Simulation summary

a Ga vacancy with added H near the interface of Al2O3 on GaN(0001), 0.8 Å into the GaN from interface 1, the Ga face, (0001), of GaN against Al2O3 / hybrid DFT (HSE06) (remark: one site in one model; includes a wider rearrangement of the stack; not checked against measurements) / binding energy (positive if bound) relative to interstitial H 5.1 Å into the GaN, Fermi level at the CBM of GaN 3.30 eV